Calculated properties

triclinic C10H19NO6 in P1, #1 was studied in r²SCAN+rVV10, where its electrons per atom (filled shells, N 2p) equals 3.5 and its band centre from the valence band top (filled shells, N 2p) equals -3.98 eV.
monoclinic Na3Mn(BO3)(PO4) in P21/m, #11 was studied in r²SCAN+U, where its electrons per atom (filled shells, O 2p) equals 5.1 and its band centre from the valence band top (filled shells, O 2p) equals -3.12 eV.
rhombohedral BaB2S4 in R-3, #148 was studied in r²SCAN+rVV10, where its electrons per atom (filled shells, Ba 5p) equals 6.0, its band centre from the valence band top (filled shells, Ba 5p) equals -11.76 eV, its electrons per atom (filled shells, B 2p) equals 2.3, its electrons per atom (filled shells, S 3p) equals 4.6 and its band centre from the valence band top (filled shells, S 3p) equals -2.11 eV.
Within r2SCAN, tetragonal intermetallic EuMgPb2 in P4/mmm, #123 is found to have an electrons per atom (filled shells, Eu 5d) of 2.0, a band centre from the Fermi level (filled shells, Eu 5d) of -2.64 eV, an electrons per atom (filled shells, Eu 4f) of 6.8, a band centre from the Fermi level (filled shells, Eu 4f) of -0.51 eV, an electrons per atom (filled shells, Pb 6s) of 1.6 and a band centre from the Fermi level (filled shells, Pb 6s) of -8.56 eV.
Within r²SCAN+rVV10, tetragonal RbGa(NH2)4 in P4/n, #85 is found to have an electrons per atom (filled shells, N 2p) of 4.4, a band centre from the valence band top (filled shells, N 2p) of -2.93 eV, an electrons per atom (filled shells, H 1s) of 0.4 and a band centre from the valence band top (filled shells, H 1s) of -5.57 eV.
Within r2SCAN, orthorhombic lanthanum bismuth scandium oxide LaBiScO2 in Cmcm, #63 is found to have an electrons per atom (filled shells, Bi 6p) of 3.7, a band centre from the Fermi level (filled shells, Bi 6p) of -1.91 eV, an electrons per atom (filled shells, Sc 3d) of 1.3, a band centre from the Fermi level (filled shells, Sc 3d) of -4.68 eV, an electrons per atom (filled shells, O 2p) of 4.8 and a band centre from the Fermi level (filled shells, O 2p) of -4.99 eV.
Within r2SCAN, orthorhombic scandium nickel boride Sc3NiB7 in Cmcm, #63 is found to have an electrons per atom (filled shells, Sc 3d) of 1.9, a band centre from the Fermi level (filled shells, Sc 3d) of -2.73 eV, an electrons per atom (filled shells, Ni 3d) of 8.6, a band centre from the Fermi level (filled shells, Ni 3d) of -3.25 eV, an electrons per atom (filled shells, B 2p) of 2.6 and a band centre from the Fermi level (filled shells, B 2p) of -4.43 eV.
monoclinic C14H11NO4 in C2/c, #15 was studied in r²SCAN+rVV10, where its electrons per atom (filled shells, N 2p) equals 3.6 and its band centre from the valence band top (filled shells, N 2p) equals -5.98 eV.